Simulation summary

amorphous oxide with a metal composition of In:Ga:Zn = 3:2:1, O atom (bonded to 1 In, 1 Ga and 1 Zn; 2.96 Å from the defect) at an O vacancy (charge +2; the missing O was bonded to 1 In, 1 Ga and 1 Zn; nearest metals Ga at 2.2 Å, In at 2.5 Å, Zn at 2.6 Å, In at 3.1 Å and Ga at 3.5 Å) by r²SCAN (remark: such values missed their lab check; a learned potential made the glass) => C_Q(¹⁷O) 4.52 MHz, EFG tensor asymmetry 0.89
amorphous phase of InGaZnO₄ (3 K/ps quench), O atom (bonded to 1 In, 1 Ga and 1 Zn; 3.46 Å from the defect) at an O vacancy (charge 0; the missing O was bonded to 1 In, 1 Ga and 1 Zn; nearest metals Zn at 1.5 Å, In at 1.6 Å, Ga at 2.6 Å, Ga at 3.3 Å and In at 3.7 Å) by LAK on r2SCAN geometries (remark: such values missed their lab check; a learned potential made the glass) => C_Q(¹⁷O) 5.40 MHz